Relaxed structures from a DFT study of the reaction ScCp3* → ScCp2* + (Cp)* on Al/Sc-terminated Al3Sc(111) precovered with 2.5 (Cp) per nm²

They can include metastable forms and reference structures, such as a clean host or a free molecule. Learned potentials proposed many of the starting structures, and made any amorphous part.

A slab (Al84C25H25Sc28), relaxed in rev-vdW-DF2 with the first 56 atoms held:
162
Lattice="15.3199 0 0 -7.66 13.2674 0 0 0 27.5" pbc="T T F"
Sc 0 0 6
Al 7.66 0 6
Al 2.736 0.948 6
Al 10.396 0.948 6
Sc 5.471 1.895 6
Al 13.131 1.895 6
Al 0.547 2.843 6
Al 8.207 2.843 6
Al 3.283 3.791 6
Sc 10.943 3.791 6
Al -1.641 4.738 6
Al 6.019 4.738 6
Sc 1.094 5.686 6
Al 8.754 5.686 6
Al -3.83 6.634 6
Al 3.83 6.634 6
Al -1.094 7.581 6
Sc 6.566 7.581 6
Al 1.641 8.529 6
Al 9.301 8.529 6
Sc -3.283 9.477 6
Al 4.377 9.477 6
Al -0.547 10.424 6
Al 7.113 10.424 6
Al -5.471 11.372 6
Sc 2.189 11.372 6
Al -2.736 12.32 6
Al 4.924 12.32 6
Al 6.019 0.316 8.364
Al 13.678 0.316 8.364
Al 1.094 1.264 8.364
Sc 8.754 1.264 8.364
Al 3.83 2.211 8.364
Al 11.49 2.211 8.364
Sc -1.094 3.159 8.364
Al 6.566 3.159 8.364
Al 1.641 4.107 8.364
Al 9.301 4.107 8.364
Sc 4.377 5.054 8.364
Al 12.037 5.054 8.364
Al -0.547 6.002 8.364
Al 7.113 6.002 8.364
Al 2.189 6.95 8.364
Sc 9.848 6.95 8.364
Al -2.736 7.897 8.364
Al 4.924 7.897 8.364
Sc 0 8.845 8.364
Al 7.66 8.845 8.364
Al -4.924 9.793 8.364
Al 2.736 9.793 8.364
Al -2.189 10.74 8.364
Sc 5.471 10.74 8.364
Al 0.547 11.688 8.364
Al 8.207 11.688 8.364
Sc -4.377 12.636 8.364
Al 3.283 12.636 8.364
Sc 12.045 0.634 10.728
Sc 2.189 2.525 10.71
Sc 7.666 4.426 10.693
Sc -2.192 6.323 10.708
Sc 3.282 8.216 10.726
Sc 8.749 10.119 10.721
Sc -1.087 12.015 10.725
Al 6.543 11.994 10.748
Al 1.643 12.999 10.748
Al 4.388 0.648 10.814
Al -0.561 1.63 10.756
Al 7.106 1.587 10.815
Al 9.867 2.536 10.814
Al 4.941 3.461 10.802
Al 12.582 3.479 10.824
Al 0.021 4.438 10.808
Al 2.732 5.371 10.809
Al 10.401 5.352 10.797
Al 5.499 6.334 10.794
Al 0.556 7.257 10.815
Al 8.197 7.276 10.796
Al -4.362 8.239 10.789
Al -1.649 9.175 10.823
Al 6.022 9.157 10.827
Al 1.062 10.085 10.756
Al -3.827 11.039 10.799
Al 3.87 11.06 10.754
Al -5.968 12.947 10.757
Sc -0.003 0.02 13.038
Al 3.91 6.584 13.028
Al 11.426 6.658 13.034
Al 9.339 8.479 13.035
Sc 2.2 11.395 13.041
Al -2.822 12.306 13.034
Al 7.761 0 13.126
Al 13.217 1.898 13.144
Al 8.241 2.806 13.067
Al 3.356 3.816 13.055
Al -1.564 4.708 13.07
Al 5.993 4.75 13.097
Al 8.781 5.734 13.06
Al -1.042 7.629 13.072
Al 1.613 8.632 13.14
Al 4.348 9.58 13.145
Al 7.067 10.543 13.126
Al 2.687 0.908 13.154
Al 10.363 0.916 13.163
Al 0.516 2.82 13.177
Al -0.48 10.428 13.168
Al -5.502 11.444 13.174
Al 4.928 12.337 13.303
Sc 5.479 1.855 13.623
Sc 10.968 3.804 13.612
Sc 1.154 5.722 13.617
Sc 6.57 7.651 13.613
Sc -3.276 9.479 13.65
C 5.826 0.484 15.73
C 2.127 6.729 15.735
H 2.834 7.555 15.739
H -1.532 12.708 15.725
C 4.5 0.994 15.811
C 6.72 1.583 15.815
C 12.199 3.458 15.805
C 11.756 4.81 15.795
H 3.444 4.929 15.761
C 2.442 5.345 15.763
H -2.932 5.693 15.836
C 7.796 7.915 15.813
C 5.566 8.467 15.812
C 6.884 9.001 15.755
H 7.139 10.059 15.799
H 3.579 0.417 15.858
H 7.801 1.49 15.864
H 11.061 1.537 15.948
C 4.58 2.402 15.933
C 11.052 2.621 15.855
C 5.952 2.772 15.934
H 13.232 3.121 15.852
C 9.902 3.459 15.889
C 1.232 4.615 15.888
C 10.337 4.806 15.857
C 0.165 5.553 15.945
H 9.699 5.68 15.946
C 7.046 6.712 15.899
C 0.719 6.856 15.855
C 5.67 7.055 15.907
H 10.851 7.488 15.925
H -1.809 7.686 15.94
H 0.194 7.801 15.945
H 8.874 7.995 15.886
C -3.911 8.416 15.861
C -2.498 8.52 15.865
H 4.652 9.054 15.892
C -4.45 9.73 15.875
C -2.156 9.9 15.893
C -3.365 10.643 15.902
H 8.874 3.135 16.016
H 1.141 3.537 16
H 7.455 5.713 16.026
H -5.5 10.003 15.954
H -1.15 10.305 15.987
H -3.459 11.716 16.006
H 3.73 3.055 16.093
H 6.341 3.777 16.081
H -0.879 5.308 16.117
H 4.85 6.362 16.051
